Relaxed structures from a DFT study of interstitial Zn at the As core of the Lomer edge dislocation in GaAs (F-43m)

They can include metastable forms and reference structures, such as a clean host or a free molecule. Learned potentials proposed many of the starting structures, and made any amorphous part.

The defect in the dipole's cell (As280Ga280Zn, charge +2), relaxed in r2SCAN:
561
Lattice="19.9079 -20.1493 -2.0116 19.9108 20.1493 1.9971 0 0 16.0337" pbc="T T T"
Ga 28.383 -6.371 -0.081
Ga 32.667 -6.369 -0.084
Ga 19.944 -18.005 -0.008
As 22.038 -16.571 -0.01
As 18.071 -16.511 -0.008
Ga 20.427 -12.255 -0.009
Ga 24.404 -12.305 -0.014
Ga 16.539 -12.14 -0.007
Ga 12.629 -11.974 -0.005
As 26.501 -10.909 -0.034
As 18.526 -10.753 -0.008
As 22.443 -10.817 -0.012
As 10.615 -10.67 -0.005
As 14.636 -10.675 -0.007
Ga 8.634 -6.675 -0.003
Ga 12.596 -6.674 -0.006
Ga 16.493 -6.564 -0.007
Ga 20.357 -6.478 -0.011
Ga 24.353 -6.472 -0.023
As 10.615 -5.36 -0.004
As 6.729 -5.223 -0.003
As 14.501 -5.223 -0.006
As 18.35 -5.037 -0.008
As 22.307 -5.026 -0.01
As 26.32 -4.954 -0.014
As 34.731 -4.953 -0.016
As 30.526 -4.83 -0.023
Ga 9.398 -1.238 -0.005
Ga 11.832 -1.239 -0.004
Ga 5.552 -0.826 -0.002
Ga 15.678 -0.825 -0.007
Ga 1.54 -0.745 -0.002
Ga 19.691 -0.744 -0.009
Ga 23.724 -0.692 -0.012
Ga 37.328 -0.691 -0.017
Ga 27.81 -0.592 -0.015
Ga 33.242 -0.591 -0.017
As 19.554 -19.406 1.997
Ga 22.244 -15.151 1.996
Ga 18.284 -15.095 1.997
As 20.322 -13.675 1.996
As 24.337 -13.748 1.994
As 16.474 -13.516 1.998
Ga 26.36 -9.502 1.994
Ga 18.521 -9.363 1.997
Ga 22.428 -9.38 1.995
Ga 10.615 -9.329 2
Ga 14.623 -9.331 1.998
As 8.607 -8.014 2.001
As 12.623 -8.013 1.998
As 16.575 -7.931 1.998
As 20.461 -7.898 1.996
As 24.439 -7.924 1.994
As 28.468 -7.888 1.993
Zn 30.524 -6.457 1.995
Ga 10.614 -4.029 2
Ga 6.846 -3.864 2.001
Ga 14.384 -3.864 1.998
Ga 18.157 -3.626 1.996
Ga 22.123 -3.596 1.995
Ga 26.207 -3.498 1.993
Ga 34.846 -3.498 1.991
Ga 30.527 -3.259 1.993
As 8.79 -2.51 1.999
As 12.439 -2.512 2.001
As 5.121 -2.215 2.002
As 16.109 -2.214 1.997
As 20.046 -2.149 1.996
As 24.05 -2.112 1.995
As 37.001 -2.111 1.99
As 28.206 -2 1.993
As 32.846 -2 1.992
Ga 8.177 1.902 2.001
Ga 13.053 1.902 1.998
Ga 4.046 2.092 2.003
Ga 17.185 2.092 1.996
Ga 21.196 2.143 1.996
Ga 25.13 2.214 1.996
Ga 35.922 2.215 1.99
Ga 28.793 2.693 1.993
Ga 32.259 2.693 1.992
As 10.616 3.096 1.998
As 6.234 3.461 2
As 14.997 3.459 1.997
As 19.102 3.578 1.996
As 23.069 3.637 1.996
As 26.77 3.938 1.994
As 34.281 3.939 1.991
As 30.526 4.287 1.993
Ga 8.59 7.685 1.999
Ga 12.643 7.684 1.998
Ga 16.737 7.844 1.995
Ga 20.715 7.893 1.996
Ga 24.602 8.008 1.995
Ga 28.512 8.175 1.994
As 10.617 9.214 1.97
As 14.64 9.24 1.975
As 18.698 9.331 1.995
As 22.615 9.395 1.995
As 26.505 9.473 1.995
Ga 24.649 13.585 1.994
Ga 16.789 13.676 1.986
Ga 20.784 13.671 1.995
As 18.834 15.123 1.996
As 22.791 15.112 1.996
Ga 19.944 -18.005 4.002
As 22.038 -16.57 4.001
As 18.071 -16.511 4.001
Ga 20.427 -12.255 4.001
Ga 24.404 -12.305 4.003
Ga 16.539 -12.14 4.002
Ga 12.63 -11.973 4.003
As 26.501 -10.909 4.022
As 18.527 -10.753 4.002
As 22.443 -10.817 4.002
As 10.615 -10.67 4.004
As 14.636 -10.675 4.002
Ga 8.634 -6.674 4.005
Ga 12.596 -6.673 4.003
Ga 16.493 -6.564 4.002
Ga 20.357 -6.478 4.002
Ga 24.353 -6.473 4.011
As 10.615 -5.359 4.004
As 6.729 -5.223 4.005
As 14.501 -5.223 4.003
As 18.35 -5.037 4.001
As 22.308 -5.026 4.001
As 26.32 -4.953 4.001
As 34.732 -4.953 3.999
As 30.526 -4.83 4.009
Ga 9.398 -1.239 4.003
Ga 11.832 -1.24 4.004
Ga 5.551 -0.826 4.007
Ga 15.678 -0.825 4.002
Ga 1.54 -0.745 4.008
Ga 19.691 -0.744 4.001
Ga 23.724 -0.692 4.002
Ga 37.327 -0.692 3.997
Ga 27.811 -0.592 4.001
Ga 33.241 -0.592 4
As 7.746 0.526 4.006
As 13.482 0.526 4.003
As 3.674 0.69 4.008
As 17.556 0.691 4.001
As 21.586 0.743 4.001
As 25.617 0.823 4
As 35.434 0.824 3.995
As 29.283 1.356 3.998
As 31.768 1.357 3.997
Ga 10.616 4.611 4.004
Ga 6.39 4.896 4.006
Ga 14.843 4.895 4.003
Ga 18.897 4.998 4.002
Ga 22.857 5.053 4.001
Ga 26.682 5.311 3.999
Ga 34.37 5.312 3.996
Ga 30.526 5.585 3.998
As 8.578 6.196 4.005
As 12.655 6.195 4.004
As 16.804 6.4 4.003
As 20.819 6.473 4.001
As 24.667 6.632 3.999
As 28.516 6.841 3.998
As 32.535 6.842 3.996
Ga 10.618 10.634 4.004
Ga 14.781 10.647 4.004
Ga 18.713 10.768 4.002
Ga 22.62 10.786 4
Ga 26.517 10.817 3.999
As 16.702 12.225 4.003
As 24.566 12.218 3.999
As 12.674 12.263 4.002
As 20.679 12.25 4.001
Ga 22.985 16.522 4.001
Ga 19.019 16.553 4.002
As 21.095 18 4.001
Ga 28.384 -6.369 4.068
Ga 32.668 -6.37 4.065
As 19.554 -19.405 6.006
Ga 18.285 -15.094 6.005
Ga 22.246 -15.149 6.005
As 20.323 -13.675 6.005
As 24.339 -13.747 6.009
As 16.474 -13.516 6.006
Ga 18.523 -9.361 6.006
Ga 22.439 -9.372 6.006
Ga 26.477 -9.399 6.016
Ga 10.615 -9.329 6.008
Ga 14.624 -9.33 6.006
As 8.607 -8.014 6.01
As 12.623 -8.013 6.007
As 16.575 -7.931 6.006
As 20.464 -7.9 6.005
As 24.452 -7.931 6.009
As 28.505 -7.889 6.026
Ga 10.613 -4.03 6.008
Ga 6.847 -3.865 6.01
Ga 14.383 -3.865 6.007
Ga 18.155 -3.627 6.006
Ga 22.123 -3.595 6.007
Ga 26.205 -3.506 6.02
Ga 34.847 -3.506 6.018
As 8.791 -2.51 6.008
As 12.438 -2.512 6.009
As 5.121 -2.215 6.011
As 16.108 -2.214 6.006
As 20.045 -2.149 6.005
As 24.051 -2.113 6.006
As 36.999 -2.113 6.001
As 28.207 -2.006 6.004
As 32.843 -2.007 6.002
Ga 8.177 1.902 6.01
Ga 13.053 1.903 6.008
Ga 4.046 2.092 6.012
Ga 17.185 2.092 6.006
Ga 21.196 2.144 6.006
Ga 25.13 2.213 6.006
Ga 35.922 2.214 6.001
Ga 28.793 2.691 6.005
Ga 32.259 2.692 6.003
As 10.616 3.096 6.011
As 6.234 3.461 6.011
As 14.997 3.46 6.009
As 19.102 3.578 6.007
As 23.069 3.637 6.005
As 26.77 3.938 6.003
As 34.281 3.938 6
As 30.526 4.286 6.002
Ga 8.591 7.685 6.01
Ga 12.643 7.684 6.009
Ga 16.738 7.842 6.011
Ga 20.715 7.893 6.006
Ga 24.602 8.008 6.004
Ga 28.512 8.175 6.002
As 10.617 9.214 6.038
As 14.641 9.239 6.031
As 18.698 9.331 6.009
As 22.615 9.396 6.005
As 26.505 9.474 6.003
Ga 24.649 13.585 6.004
Ga 16.79 13.675 6.021
Ga 20.785 13.671 6.008
As 18.834 15.123 6.007
As 22.791 15.112 6.005
Ga 30.525 -3.273 6.082
Ga 19.946 -18.004 8.01
As 22.039 -16.57 8.009
As 18.073 -16.51 8.009
Ga 20.431 -12.252 8.009
Ga 24.419 -12.289 8.01
Ga 16.541 -12.139 8.01
Ga 12.63 -11.973 8.011
As 26.505 -10.891 8.011
As 18.528 -10.753 8.01
As 22.446 -10.815 8.009
As 10.615 -10.67 8.012
As 14.637 -10.675 8.01
Ga 8.634 -6.674 8.014
Ga 12.596 -6.673 8.011
Ga 16.494 -6.564 8.011
Ga 20.36 -6.476 8.009
Ga 24.366 -6.467 8.012
Ga 28.456 -6.367 8.019
Ga 32.596 -6.367 8.017
As 10.615 -5.359 8.013
As 6.729 -5.223 8.014
As 14.502 -5.223 8.011
As 18.352 -5.037 8.009
As 22.312 -5.027 8.009
As 26.348 -4.973 8.011
As 34.703 -4.973 8.009
As 30.526 -4.855 8.014
Ga 9.398 -1.238 8.012
Ga 11.832 -1.24 8.013
Ga 5.552 -0.826 8.016
Ga 15.678 -0.825 8.011
Ga 1.54 -0.744 8.017
Ga 19.691 -0.744 8.01
Ga 23.723 -0.693 8.011
Ga 37.328 -0.692 8.006
Ga 27.812 -0.6 8.016
Ga 33.24 -0.6 8.013
As 7.747 0.527 8.015
As 13.483 0.526 8.012
As 3.675 0.691 8.017
As 17.556 0.691 8.01
As 21.586 0.743 8.009
As 25.617 0.821 8.01
As 35.434 0.822 8.004
As 29.283 1.352 8.007
As 31.769 1.353 8.006
Ga 10.616 4.618 8.014
Ga 6.394 4.899 8.016
Ga 14.839 4.899 8.013
Ga 18.895 4.999 8.012
Ga 22.856 5.054 8.01
Ga 26.681 5.311 8.007
Ga 34.37 5.312 8.004
Ga 30.526 5.586 8.006
As 8.578 6.201 8.02
As 12.654 6.201 8.019
As 16.803 6.401 8.017
As 20.817 6.474 8.011
As 24.666 6.632 8.008
As 28.516 6.842 8.006
As 32.536 6.843 8.004
Ga 10.618 10.74 8.025
Ga 14.666 10.75 8.025
Ga 18.703 10.776 8.014
Ga 22.619 10.788 8.009
Ga 26.517 10.818 8.008
As 16.69 12.217 8.018
As 20.677 12.249 8.011
As 24.566 12.218 8.008
As 12.638 12.26 8.035
Ga 22.985 16.522 8.01
Ga 19.019 16.554 8.014
As 21.096 18 8.01
As 19.554 -19.405 10.013
Ga 18.287 -15.094 10.013
Ga 22.249 -15.146 10.012
As 20.325 -13.674 10.013
As 24.34 -13.742 10.011
As 16.474 -13.516 10.015
Ga 18.524 -9.36 10.014
Ga 22.444 -9.369 10.012
Ga 26.489 -9.395 10.011
Ga 30.525 -9.399 10.01
Ga 10.615 -9.329 10.017
Ga 14.624 -9.33 10.015
As 8.607 -8.014 10.018
As 12.623 -8.014 10.015
As 16.576 -7.931 10.014
As 20.465 -7.899 10.013
As 24.457 -7.931 10.011
As 28.508 -7.876 10.01
Ga 10.614 -4.029 10.017
Ga 6.846 -3.864 10.018
Ga 14.384 -3.864 10.015
Ga 18.157 -3.626 10.013
Ga 22.125 -3.594 10.012
Ga 26.214 -3.508 10.011
Ga 34.838 -3.508 10.009
Ga 30.526 -3.334 10.01
As 8.79 -2.51 10.016
As 12.439 -2.512 10.018
As 5.121 -2.215 10.019
As 16.109 -2.215 10.014
As 20.046 -2.149 10.013
As 24.054 -2.116 10.012
As 36.996 -2.116 10.007
As 28.22 -2.016 10.011
As 32.831 -2.016 10.009
Ga 8.179 1.905 10.019
Ga 13.052 1.904 10.016
Ga 4.048 2.093 10.021
Ga 17.183 2.093 10.014
Ga 21.195 2.143 10.013
Ga 25.128 2.214 10.013
Ga 35.923 2.215 10.007
Ga 28.793 2.692 10.01
Ga 32.259 2.692 10.009
As 10.616 3.099 10.019
As 6.235 3.462 10.02
As 14.995 3.461 10.018
As 19.102 3.578 10.016
As 23.067 3.638 10.014
As 26.77 3.938 10.011
As 34.282 3.938 10.008
As 30.526 4.286 10.01
Ga 8.594 7.711 10.019
Ga 12.639 7.711 10.018
Ga 16.722 7.859 10.018
Ga 20.711 7.897 10.014
Ga 24.6 8.009 10.012
Ga 28.512 8.175 10.011
As 10.617 9.238 10.023
As 14.636 9.258 10.021
As 18.695 9.333 10.017
As 22.613 9.396 10.013
As 26.504 9.473 10.012
Ga 24.648 13.585 10.012
Ga 16.777 13.682 10.021
Ga 20.781 13.672 10.015
As 18.83 15.122 10.016
As 22.789 15.111 10.014
Ga 19.945 -18.004 12.016
As 22.039 -16.57 12.015
As 18.072 -16.51 12.017
Ga 20.431 -12.252 12.016
Ga 24.419 -12.289 12.013
Ga 16.541 -12.139 12.018
Ga 12.63 -11.973 12.02
As 26.505 -10.891 12.01
As 18.528 -10.753 12.018
As 22.446 -10.815 12.014
As 10.615 -10.67 12.021
As 14.637 -10.675 12.019
Ga 8.634 -6.675 12.022
Ga 12.596 -6.673 12.019
Ga 16.494 -6.564 12.018
Ga 20.36 -6.476 12.016
Ga 24.366 -6.467 12.01
Ga 28.456 -6.366 12.001
Ga 32.595 -6.366 11.999
As 10.615 -5.36 12.021
As 6.729 -5.223 12.022
As 14.502 -5.223 12.019
As 18.352 -5.037 12.017
As 22.312 -5.027 12.015
As 26.348 -4.973 12.01
As 34.703 -4.973 12.008
As 30.525 -4.854 12.006
Ga 9.398 -1.239 12.02
Ga 11.832 -1.24 12.021
Ga 5.552 -0.826 12.023
Ga 15.678 -0.825 12.018
Ga 1.541 -0.744 12.024
Ga 19.691 -0.744 12.017
Ga 23.724 -0.694 12.013
Ga 37.328 -0.692 12.008
Ga 27.812 -0.6 12.006
Ga 33.24 -0.6 12.004
As 7.747 0.526 12.023
As 13.482 0.526 12.02
As 3.675 0.691 12.024
As 17.556 0.691 12.018
As 21.586 0.743 12.017
As 25.617 0.821 12.015
As 35.434 0.822 12.01
As 29.283 1.352 12.013
As 31.769 1.353 12.012
Ga 10.616 4.625 12.021
Ga 6.396 4.905 12.023
Ga 14.837 4.904 12.02
Ga 18.892 5.003 12.018
Ga 22.855 5.054 12.017
Ga 26.681 5.311 12.015
Ga 34.371 5.312 12.012
Ga 30.527 5.586 12.013
As 8.579 6.208 12.021
As 12.653 6.208 12.021
As 16.8 6.406 12.019
As 20.816 6.474 12.018
As 24.666 6.632 12.016
As 28.516 6.842 12.015
As 32.536 6.843 12.013
Ga 14.653 10.754 12.021
Ga 18.698 10.779 12.019
Ga 22.617 10.788 12.017
Ga 26.517 10.818 12.016
As 16.685 12.218 12.02
As 20.676 12.249 12.018
As 24.566 12.218 12.016
As 12.634 12.273 12.02
Ga 22.984 16.523 12.018
Ga 19.018 16.555 12.019
As 21.095 18 12.018
Ga 30.526 -3.275 13.941
As 19.554 -19.405 14.021
Ga 18.285 -15.095 14.021
Ga 22.246 -15.149 14.019
As 20.323 -13.675 14.02
As 24.338 -13.747 14.013
As 16.474 -13.516 14.023
Ga 18.523 -9.361 14.021
Ga 22.439 -9.372 14.017
Ga 26.476 -9.399 14.006
Ga 10.615 -9.329 14.025
Ga 14.624 -9.33 14.023
As 8.607 -8.014 14.026
As 12.623 -8.014 14.024
As 16.575 -7.931 14.023
As 20.464 -7.9 14.02
As 24.452 -7.931 14.013
As 28.504 -7.89 13.994
Ga 10.614 -4.03 14.025
Ga 6.847 -3.865 14.026
Ga 14.383 -3.865 14.024
Ga 18.155 -3.627 14.021
Ga 22.123 -3.595 14.017
Ga 26.205 -3.506 14.001
Ga 34.847 -3.506 13.999
As 8.791 -2.51 14.024
As 12.438 -2.512 14.026
As 5.122 -2.215 14.027
As 16.108 -2.214 14.022
As 20.045 -2.149 14.021
As 24.051 -2.113 14.018
As 36.999 -2.112 14.013
As 28.207 -2.006 14.017
As 32.844 -2.006 14.015
Ga 8.178 1.905 14.026
Ga 13.052 1.905 14.023
Ga 4.048 2.093 14.028
Ga 17.184 2.093 14.021
Ga 21.195 2.144 14.02
Ga 25.129 2.214 14.018
Ga 35.923 2.215 14.013
Ga 28.793 2.692 14.016
Ga 32.259 2.692 14.015
As 10.616 3.099 14.023
As 6.235 3.462 14.025
As 14.996 3.461 14.022
As 19.101 3.579 14.021
As 23.068 3.637 14.021
As 26.77 3.938 14.019
As 34.281 3.938 14.016
As 30.526 4.286 14.017
Ga 8.594 7.711 14.024
Ga 12.639 7.711 14.023
Ga 16.722 7.859 14.021
Ga 20.711 7.897 14.021
Ga 24.6 8.009 14.02
Ga 28.512 8.175 14.019
As 10.617 9.237 14.019
As 14.637 9.258 14.02
As 18.695 9.333 14.022
As 22.613 9.396 14.02
As 26.504 9.473 14.02
Ga 24.648 13.585 14.02
Ga 16.777 13.682 14.019
Ga 20.781 13.672 14.021
As 18.83 15.122 14.022
As 22.789 15.111 14.021
As 7.747 0.526 16.03
As 13.482 0.527 16.027
As 3.675 0.69 16.032
As 17.556 0.691 16.025
As 21.586 0.743 16.024
As 25.617 0.823 16.024
As 35.435 0.824 16.018
As 29.283 1.356 16.022
As 31.768 1.357 16.021
Ga 10.616 4.618 16.028
Ga 6.393 4.899 16.029
Ga 14.839 4.898 16.026
Ga 18.895 5 16.025
Ga 22.856 5.053 16.025
Ga 26.682 5.311 16.023
Ga 34.37 5.312 16.02
Ga 30.526 5.585 16.021
As 8.578 6.201 16.023
As 12.654 6.201 16.022
As 16.802 6.401 16.022
As 20.818 6.473 16.025
As 24.666 6.632 16.024
As 28.516 6.841 16.023
As 32.536 6.842 16.021
Ga 10.617 10.74 16.017
Ga 14.666 10.75 16.015
Ga 18.703 10.776 16.024
Ga 22.619 10.788 16.024
Ga 26.517 10.818 16.024
As 16.69 12.217 16.022
As 20.677 12.249 16.025
As 24.566 12.218 16.024
As 12.637 12.26 16.003
Ga 22.986 16.522 16.025
Ga 19.019 16.554 16.024
As 21.096 18 16.025
